non-crystalline InGaZnO₄ with 6.9 surface OH per nm², reaction O-Ta(NMe2)4* + H2O → O-Ta(NMe2)3(OH)* + HNMe2 (co-reactant's ligand exchange; following O-H* + Ta(NMe2)5 → O-Ta(NMe2)4* + HNMe2; the grafted Ta is bonded to two O of the surface), 1.16 nm² cell
functional: transition-state theory on r2SCAN+rVV10
remark: this method missed its lab check on barriers; a higher saddle may lie on the way; a lower path may exist; one patch of a glass that a learned potential made; the barrier may be largely the molecule's release from another site
log10 of the rate of crossing the barrier in s⁻¹ (from the gas at 1 Torr, per free site, 100 °C): -4.7
log10 of the rate of crossing the barrier in s⁻¹ (from the gas at 1 Torr, per free site, 200 °C): -3.5
log10 of the rate of crossing the barrier in s⁻¹ (from the gas at 1 Torr, per free site, 300 °C): -2.6
log10 of the rate of crossing the barrier in s⁻¹ (from the gas at 1 Torr, per free site, 400 °C): -2.0
log10 of the rate constant of crossing the barrier in s⁻¹ (from the adsorbed state, 100 °C): -4.7
log10 of the rate constant of crossing the barrier in s⁻¹ (from the adsorbed state, 200 °C): -1.0

gaseous GeH2(CO), name: carbonyldihydridogermanium
functional: ωB97M-V//ωB97X-D3(BJ)
change in the cation's energy on relaxing from the neutral's geometry: -0.57 eV

α-Al₂O₃(0001) (initially bare) at a coverage of 15.3 HF/nm², 1.37 nm² cell
functional: HSE06//r2SCAN+rVV10
remark: a rebuilt layer, which a real surface needn't reach
highest occupied level of the slab (relative to vacuum): -8.61 eV
lowest unoccupied level of the slab (relative to vacuum): -2.41 eV

a-InZnO (In:Zn = 1:3), O atom (neighbours Zn at 1.99 Å (which has 4 O), Zn at 2.04 Å (5 O), Zn at 2.05 Å (5 O), In at 2.14 Å (5 O); 3.56 Å from the defect) at an O vacancy (charge 0; the missing O was bonded to 2 In and 2 Zn; nearest metals In at 1.7 Å, Zn at 2.3 Å, In at 2.5 Å, Zn at 2.6 Å and Zn at 3.1 Å), 1 eV broadening, energy scale calibrated to ZnO's measured peak
functional: r2SCAN with a full core hole
remark: such values missed their lab check; a learned potential made the glass; it may ionize in a larger cell; includes a lasting rearrangement of the glass
onset of the O K-edge absorption (where the cross-section reaches 0.25 Mb): 531.58 eV
centroid of the O K-edge absorption (over 528 to 548 eV): 538.39 eV
peak energy of the O K-edge absorption (the only peak): 537.0 eV

Si₄₆N₃₂C₂₆H₂₈ model of a-SiCN:H at 21 at% H, one NO molecule, at one cell's bottleneck, centred 1.83 Å from the nearest atom of the undisturbed glass, closest contact O to H 1.93 Å
functional: r2SCAN on r2SCAN+rVV10 geometries
remark: not checked against measurements; the glass is a bond-switching model; the search can miss sites where the gas takes an electron or reacts; for the intact gas, which may also react with the glass; the gas reacts beyond the saddle
barrier to permeation (highest point of the easiest path through the glass, relative to the free gas): 1.18 eV
barrier to diffusion (highest point of the easiest path through the glass, relative to the lowest site): 1.30 eV

vdW stack of 4 MoSe₂ monolayers in AbA/CaC/AbA/BcB registry, sites lettered from the bottom, anions in capitals
functional: rev-vdW-DF2 with spin-orbit coupling
remark: not checked against measurements
share of the conduction band minimum on layer 1 from the bottom: 16 %
share of the conduction band minimum on layer 2 from the bottom: 46 %
share of the conduction band minimum on layer 3 from the bottom: 30 %
share of the conduction band minimum on layer 4 from the bottom: 8 %

amorphous Si3N4 with 4.3 NH2 and 4.3 NH per nm², reaction Mo(PhEt)2 → Mo(PhEt)* + PhEt (Mo(PhEt)2 = bis(ethylbenzene)molybdenum) at a full inhibitor layer of butanal (bound by butanal → C4H8O*; 0.9 per nm²), 1.16 nm² cell, gas at 10 Pa
functional: transition-state theory on rev-vdW-DF2//r2SCAN+rVV10
remark: not checked against measurements; from a constrained structure, not a true saddle; its edge-sharing tetrahedra may be unusually reactive; one patch of a glass that a learned potential made; the slab has a lower form; with estimated vibrations
log10 of the reaction probability per collision (250 °C): -14.7

stack of MoS2, MoS2 and WS2 (bottom to top) in AbA BcB CbC stacking, sites lettered from the bottom, anions in capitals, strained to a common lattice
functional: r2SCAN+rVV10
remark: not checked against measurements
lattice constant: 3.172 Å
biaxial strain of the MoS2 layer: 0.02 %
biaxial strain of the WS2 layer: -0.04 %
interlayer binding energy (per interface): 22.13 meV/Å²
electrostatic potential step (vacuum above minus below): -24.3 mV
out-of-plane 2D polarization (positive upward): -0.215 pC/m

gaseous SnO⁻, doublet, anion of: tin monoxide
functional: ωB97X-D3(BJ)
Hirshfeld charge on the Sn atom: -0.36 e
Hirshfeld charge on the O atom: -0.64 e
Hirshfeld spin population on the Sn atom: 0.84
Hirshfeld spin population on the O atom: 0.16

production of OH⁻ plus Ge(OH)₃ by dissociative attachment of a free electron to vapor-phase Ge(OH)₄
functional: B2GP-PLYP-D3(BJ)//ωB97X-D3(BJ)
remark: not checked against measurements
thermochemical threshold energy at 0 K: 2.73 eV

hydroxylated monoclinic ZrO2(-111), with 4.5 bridging OH per nm², carrying the product of O-H* + MoO2Cl2 → O-MoO2Cl* + HCl, reaction MoO2Cl* + H2 → (MoO2Cl·H2)* (with its H-H bond parted), 1.33 nm² cell
functional: r2SCAN+rVV10
remark: not checked against measurements; a structure isn't fully relaxed; the precursor's own reaction is doubtful
reaction energy (from the separated reactants to the adsorbed products): 0.10 eV

Si2Cl6 adsorbed on Si-terminated PtSi(011) (axes b < a < c)
functional: optB88-vdW//rev-vdW-DF2
remark: the same calculation in rev-vdW-DF2 missed its lab check
adsorption energy (negative if bound): -0.67 eV
formation energy (against HCl(g), SiH4(g) and H2(g)): -5.58 eV